Simulation summary

Calculations on orthorhombic Sc₃HfN₄ (space group Cmmm, #65) with r2SCAN yield a modulus of rigidity of 181 GPa and a tensile modulus of 430 GPa.
With r2SCAN, we obtain for orthorhombic ThTaC₂ (space group Pnma, #62) a modulus of rigidity of 120 GPa and a tensile modulus of 302 GPa.
Calculations on tetragonal TlLa₄Se₃ (space group I4/mmm, #139) with PBEsol yield a modulus of rigidity of 34 GPa and a tensile modulus of 87 GPa.
Calculations on BaMo2O4(AsO4)2 (space group P21/c) with r2SCAN yield a modulus of rigidity of 32 GPa and a tensile modulus of 80 GPa.
With r2SCAN, we obtain for monoclinic Cu₂ZnSiSe₂S₂ (space group C2, #5) a modulus of rigidity of 35 GPa and a tensile modulus of 91 GPa.
Calculations on orthorhombic ThBN (space group Cmcm, #63) with r2SCAN yield a modulus of rigidity of 123 GPa and a tensile modulus of 305 GPa.
With r2SCAN+rVV10, we obtain for monoclinic AgCuSnTe₃ (space group P2₁/m, #11) a modulus of rigidity of 12 GPa and a tensile modulus of 33 GPa.
With r2SCAN, we obtain for monoclinic Sn₂Te₅ (space group C2/m, #12) a modulus of rigidity of 8 GPa and a tensile modulus of 22 GPa.
Calculations on tetragonal strontium digermanide (space group I4₁/amd, #141) (NSP calculation) with r2SCAN yield a modulus of rigidity of 24.9 GPa and a tensile modulus of 63.7 GPa.
With r2SCAN+rVV10, we obtain for chalcopyrite ZnSiSb₂ a modulus of rigidity of 35 GPa and a tensile modulus of 88 GPa.
With r2SCAN, we obtain for tetragonal Ca₂Sc₂Pb₂O (space group I4/mmm, #139) a modulus of rigidity of 41 GPa and a tensile modulus of 101 GPa.
With r2SCAN+rVV10, we obtain for Na2AgP (space group Cmcm) a modulus of rigidity of 21 GPa and a tensile modulus of 52 GPa.
Calculations on monoclinic NiPtSi₂ (space group P2₁/m, #11) with r2SCAN yield a modulus of rigidity of 86 GPa and a tensile modulus of 225 GPa.
Calculations on cubic Hf₃Zn₃N (space group Fd3̄m, #227) with r2SCAN yield a modulus of rigidity of 95 GPa and a tensile modulus of 235 GPa.
Calculations on monoclinic Li₃Mn₂Cl₈ (space group P2/c, #13) with r2SCAN+U+rVV10 yield a modulus of rigidity of 12 GPa and a tensile modulus of 31 GPa.
Calculations on Co(IO3)2 (space group P21) with r2SCAN+U yield a modulus of rigidity of 22 GPa and a tensile modulus of 54 GPa.